a-SiO2 with an OH site density of 4.1 sites/nm², reaction [C6H5O3P]H* + HfCl4 → [C6H5O3P]HfCl3* + HCl at a full inhibitor layer of phenylphosphonic acid (bound by PhPO3H2 + OH* → PC6H6O3* + H2O; 3.4 per nm²), less one molecule per cell,, slab cell with a surface area of 1.45 nm² / rev-vdW-DF2//r²SCAN+rVV10 (remark: not checked against measurements; one patch of a glass that a learned potential made; the slab has a lower form) / net reaction energy with reactants and products at infinite separation -0.92 eV
pristine (100) surface of TiN, reaction Ru(tmm)(CO)3 → Ru(tmm)(CO)2* + CO* (Ru(tmm)(CO)3 = tricarbonyl(trimethylenemethane)ruthenium) at a full inhibitor layer of diethyl sulfide (bound by Et2S → C2H5S* + C2H5*; 2.2 per nm²), slab cell with a surface area of 1.78 nm² / rev-vdW-DF2//r²SCAN+rVV10 (remark: not checked against measurements; other bonds change too) / ΔE_rxn (separated reactants → adsorbed products) 0.19 eV
bare (110) face of copper, reaction Ru(tmm)(CO)3 → C7H5O3Ru* + H* (by C-H scission; Ru(tmm)(CO)3 = tricarbonyl(trimethylenemethane)ruthenium), slab cell with a surface area of 1.08 nm² / RPBE//r²SCAN+rVV10 (remark: not checked against measurements) / ΔE_rxn (separated reactants → adsorbed products) 0.74 eV
bare (110) face of tungsten, reaction MoCl5 → MoCl4* + Cl* at a full inhibitor layer of imidazole (bound by imidazole → C3H3N2* + ½ H2; 6.1 per nm²), slab cell with a surface area of 1.48 nm² / rev-vdW-DF2//r²SCAN+rVV10 (remark: not checked against measurements; other bonds change too; the inhibitors move aside, over an unknown barrier) / ΔE_rxn (separated reactants → adsorbed products) -2.02 eV